First-principles data

gaseous Ni(OMe), name: methoxonickel by binary-encounter-Bethe (BEB) theory on G0W0 levels//ωB97X-D3(BJ) (remark: not checked against measurements) -> total electron-impact ionization cross section at 8 eV 0.00675 Å², total electron-impact ionization cross section at 10 eV 0.279 Å², total electron-impact ionization cross section at 12 eV 0.884 Å², total electron-impact ionization cross section at 15 eV 1.86 Å², total electron-impact ionization cross section at 20 eV 3.69 Å², total electron-impact ionization cross section at 30 eV 6.26 Å²
gaseous As(NEt2)2(OH), name: bis(diethylamino)(hydroxy)arsine by binary-encounter-Bethe (BEB) theory on G0W0 levels//ωB97X-D3(BJ) (remark: not checked against measurements) -> total electron-impact ionization cross section at 8 eV 0.00773 Å², total electron-impact ionization cross section at 10 eV 0.581 Å², total electron-impact ionization cross section at 12 eV 1.56 Å², total electron-impact ionization cross section at 15 eV 4.87 Å², total electron-impact ionization cross section at 20 eV 12.4 Å², total electron-impact ionization cross section at 30 eV 23.6 Å²
gaseous PH(NH2), name: amidohydridophosphorus by binary-encounter-Bethe (BEB) theory on G0W0 levels//ωB97X-D3(BJ) (remark: not checked against measurements; a structure keeps a stray imaginary mode) -> total electron-impact ionization cross section at 8 eV 0.0686 Å², total electron-impact ionization cross section at 10 eV 0.375 Å², total electron-impact ionization cross section at 12 eV 0.859 Å², total electron-impact ionization cross section at 15 eV 1.88 Å², total electron-impact ionization cross section at 20 eV 3.44 Å², total electron-impact ionization cross section at 30 eV 5.59 Å²
gaseous BMe(OH), name: hydroxo(methyl)boron by binary-encounter-Bethe (BEB) theory on G0W0 levels//ωB97X-D3(BJ) (remark: not checked against measurements) -> total electron-impact ionization cross section at 8 eV 0.0135 Å², total electron-impact ionization cross section at 10 eV 0.259 Å², total electron-impact ionization cross section at 12 eV 0.484 Å², total electron-impact ionization cross section at 15 eV 0.979 Å², total electron-impact ionization cross section at 20 eV 2.52 Å², total electron-impact ionization cross section at 30 eV 4.79 Å²